{"compound": "Sr3Pd4H12", "space_group": "Im-3m", "method": "r²SCAN", "formation energy [eV per atom]": -0.46}
{"compound": "CuHf2N3", "space_group": "R-3m", "method": "r²SCAN", "volume [Å³ per atom]": 12.9}
{"compound": "tetragonal SrLa2AlThN3", "space_group": "I4mm, tetragonal", "method": "r²SCAN", "density [g/cm³]": 6.21, "energy above competing phases [meV/atom]": 73, "cohesive energy [eV/atom]": 5.44, "states at Fermi level [per eV per atom]": 0.28}
{"compound": "orthorhombic MgTiN2", "space_group": "Pnma, orthorhombic", "method": "r²SCAN", "electronic permittivity by r2SCAN": 7.53}
{"compound": "orthorhombic Li5Te2Br", "space_group": "Imm2, orthorhombic", "system": "neutral Vac_Br", "method": "r²SCAN", "change of the net moment by a vacancy [μB]": 1}
{"compound": "tetragonal ZnSiAs2", "space_group": "P-4m2, tetragonal", "method": "r²SCAN", "density [g/cm³]": 4.72, "cohesive energy [eV/atom]": 3.19, "experimental value": "ZnSiAs2 (chalcopyrite, I-42d): density 4.7 g/cm³"}
{"compound": "rhombohedral Pb2Ta2O7(0001)", "space_group": "R-3m, rhombohedral", "method": "r²SCAN", "surface energy [J/m²]": 0.30}
{"compound": "MgHgO2", "space_group": "R-3m", "method": "HSE06", "volume [Å³ per atom]": 13.4}
{"compound": "monoclinic Ag2ZrO3", "space_group": "C2/m, monoclinic", "method": "r²SCAN", "formation energy [eV per atom]": -1.89}
{"compound": "hexagonal YHg2", "space_group": "P6/mmm, hexagonal", "system": "face: (0 0 1)", "method": "r²SCAN", "share of the equilibrium shape on {001} [%]": 0.0}
{"compound": "tetragonal Sc4ZrC4", "space_group": "I4/m, tetragonal", "method": "r²SCAN", "volume [Å³ per atom]": 14.5}
{"compound": "cubic ZrSi", "space_group": "P213, cubic", "method": "r²SCAN", "density [g/cm³]": 5.27, "energy above competing phases [meV/atom]": 502, "cohesive energy [eV/atom]": 5.66, "states at Fermi level [per eV per atom]": 0.77, "experimental value": "ZrSi (orthorhombic): density 5.66 g/cm³"}
{"compound": "cubic perovskite KZnF3", "method": "a learned potential, on slabs that it relaxed and DFT didn't", "mean surface energy of the equilibrium shape, from slabs that a learned potential relaxed and DFT didn't [J/m²]": 0.63, "share of the equilibrium shape on its main form of face, from slabs that a learned potential relaxed and DFT didn't [%]": 56, "flatness of the equilibrium shape, from slabs that a learned potential relaxed and DFT didn't": 1, "elongation of the equilibrium shape, from slabs that a learned potential relaxed and DFT didn't": 1, "sphericity of the equilibrium shape, from slabs that a learned potential relaxed and DFT didn't": 0.93}
{"compound": "trigonal MgNi18Pt33Ag8", "space_group": "P-3m1, trigonal", "method": "r²SCAN", "formation energy [eV per atom]": -0.13}
{"compound": "ScWMo2", "space_group": "P4/nmm", "method": "r²SCAN", "formation energy [eV per atom]": 0.01}
{"compound": "monoclinic W2NiPt3", "space_group": "Pm, monoclinic", "method": "r²SCAN", "volume [Å³ per atom]": 14.5}
{"compound": "monoclinic Sb2AsSe", "space_group": "Cm, monoclinic", "method": "r2SCAN+D4", "density [g/cm³]": 6.31, "energy above competing phases [meV/atom]": 122, "states at Fermi level [per eV per atom]": 0.32}
{"compound": "rhombohedral Li12Ge2S5", "space_group": "R-3m, rhombohedral", "system": "neutral Vac_S", "method": "r²SCAN", "change of the net moment by a vacancy [μB]": 0.00}
{"compound": "rhombohedral Ba3AgSbO6", "space_group": "R-3c, rhombohedral", "method": "HSE06", "calculated band gap [eV]": 3.55}
{"compound": "Mg2BN2F", "space_group": "P-6m2", "method": "r2SCAN+rVV10", "calculated least direct gap [eV]": 3.44}
{"compound": "MgInI3", "space_group": "Pnma", "method": "HSE06", "calculated band gap [eV]": 2.63}
{"compound": "monoclinic Ta4Rh9Pt7(100)", "space_group": "Pm, monoclinic", "method": "r²SCAN", "surface energy [J/m²]": 2.37}
{"compound": "TiTaVCo3Sn2Bi", "space_group": "Cm", "system": "(21-1) surface, no spin", "method": "PBEsol", "remark": "may be polar", "surface energy [J/m²]": 2.10}
{"compound": "triclinic Hf24(CN)CN29", "space_group": "P1, triclinic", "method": "r2SCANh", "calculated band gap with spin-orbit coupling [eV]": 1.68, "density [g/cm³]": 12.96, "energy above competing phases [meV/atom]": 157}